DFT results

Within r2SCAN meta-GGA, an In atom (bonded to 4 O; to 5 O without the defect; 2.88 Å from the defect) at an O vacancy (charge 0; the missing O was bonded to 3 In and 1 Zn; nearest metals In at 1.7 Å, Zn at 2.0 Å, In at 2.5 Å, In at 2.9 Å and In at 2.9 Å) in underdense amorphous InGaZnO4 of density 5.53 g/cm³ (remark: not checked against measurements; a learned potential made the glass; with the core hole its sign may differ) is found to have an initial-state In 1s binding-energy shift (relative to its element's mean in the defect-free film) of 0.10 eV and an initial-state In 1s binding-energy shift (relative to the same atom without the defect) of 0.02 eV.
Within r2SCAN meta-GGA, an In atom (bonded to 6 O; to 7 O without the defect; 3.25 Å from the defect) at an O vacancy holding one H (charge -1; as H on metal; the missing O was bonded to 2 In and 1 Ga; nearest metals In at 2.0 Å, In at 2.0 Å, In at 3.4 Å, In at 3.4 Å and In at 3.5 Å) in amorphous indium-gallium oxide (3:1 In:Ga) (remark: not checked against measurements; a learned potential made the glass; metals trap two of the electrons, and in HSE06 such forms are almost never as stable as charge +1; without the cell's charged background, about 0.2 eV higher per unit of positive charge; with the core hole its sign may differ) is found to have an initial-state In 1s binding-energy shift (relative to its element's mean in the defect-free film) of 0.05 eV and an initial-state In 1s binding-energy shift (relative to the same atom without the defect) of -0.08 eV.